Calculated properties

Task: estimate the ωB97X-D3(BJ) result for gaseous SnF2Cl (name: chlorodifluorotin).
Answer: r(Sn-F) (center to ligand) 1.913 angstrom, distance between Sn and Cl 2.309 angstrom, angle Cl-Sn-F 108 ° and F-Sn-F bond angle 104 °

Task: estimate the ωB97X-D3(BJ) result for gaseous SnFBr2 (name: dibromofluorotin).
Answer: distance between Sn and F 1.919 angstrom, r(Sn-Br) (center to ligand) 2.457 angstrom, Br-Sn-Br bond angle 111 ° and angle Br-Sn-F 105 °

Q: What does ωB97X-D3(BJ) give for gaseous SnFI2⁻ (singlet, anion of: fluorodiiodotin)?
A: The distance between Sn and F is 1.987 angstrom, the r(Sn-I) (center to ligand) is 2.802 angstrom, the smallest ∠(F–Sn–I) is 95 °, the largest angle subtended at Sn by F and I is 96 ° and the I-Sn-I bond angle is 97 °.

Task: estimate the ωB97X-D3(BJ) result for gaseous SnF2Cl2 (name: dichlorodifluorotin).
Answer: r(Sn-F) (center to ligand) 1.889 angstrom, r(Sn-Cl) (center to ligand) 2.261 angstrom, Cl-Sn-Cl bond angle 114 °, angle Cl-Sn-F 109 ° and F-Sn-F bond angle 106 °

Q: What does ωB97X-D3(BJ) give for gaseous SnFCl3 (name: trichlorofluorotin)?
A: The distance between Sn and F is 1.893 angstrom, the r(Sn-Cl) (center to ligand) is 2.268 angstrom, the Cl-Sn-Cl bond angle is 111 °, the smallest ∠(Cl–Sn–F) is 107 ° and the largest angle subtended at Sn by Cl and F is 108 °.

Q: What does PBE0-D3(BJ) give for gaseous SnF4(thf) (thf: tetrahydrofuran)?
A: The r(Sn-F) between the central atom and the ligand is 1.906 angstrom, the r(Sn-O) between the central atom and the ligand is 2.203 angstrom, the intrinsic atomic orbital (IAO) charge of the central Sn atom is 2.16 e and the net Bader charge on the Sn center is 2.75 e.

Task: estimate the ωB97X-D3(BJ) result for gaseous SnF4(C2H4) (name: (ethylene)tetrafluorotin).
Answer: r(Sn-F) (center to ligand) 1.896 angstrom, shortest centre–ligand Sn–C bond distance 2.823 angstrom, max. central atom-ligand distance d(Sn-C) 2.829 angstrom, smallest C2H4-Sn-F angle 76 degrees, largest C2H4-Sn-F angle 176 degrees and F-Sn-F bond angle (min.) 100 °

Q: What does ωB97X-D3(BJ) give for gaseous SnF3Cl⁺ (doublet, cation of: chlorotrifluorotin)?
A: The r(Sn-F) (center to ligand) is 1.850 angstrom, the distance between Sn and Cl is 2.548 angstrom, the smallest ∠(Cl–Sn–F) is 94 °, the largest angle subtended at Sn by Cl and F is 101 °, the F-Sn-F bond angle (min.) is 117 ° and the maximum bond angle θ(F-Sn-F) is 119 °.

Q: What does ωB97X-D3(BJ) give for gaseous SnFI⁻ (doublet, anion of: fluoroiodotin)?
A: The distance between Sn and F is 2.014 angstrom, the distance between Sn and I is 2.828 angstrom and the angle F-Sn-I is 96 °.

Task: estimate the PBE0-D3(BJ) result for gaseous SnF(OH)3.
Answer: r(Sn-F) between the central atom and the ligand 1.911 angstrom, r(Sn-O) between the central atom and the ligand 1.931 angstrom, intrinsic atomic orbital (IAO) charge of the central Sn atom 1.97 e and net Bader charge on the Sn center 2.53 e

Q: What does ωB97X-D3(BJ) give for gaseous SnF(OH) (name: fluoro(hydroxo)tin)?
A: The distance between Sn and F is 1.952 angstrom, the distance between Sn and O is 1.961 angstrom and the angle F-Sn-O is 94 °.